{"compound": "LaCoGaN (lanthanum cobalt gallium nitride)", "space_group": "No. 129", "method": "r2SCAN meta-GGA", "hyperbolic spectral bandwidth Δ(ħω) [eV]": 0.00, "average interband dielectric loss factor ε″ over the 800–2500 nm band": 26}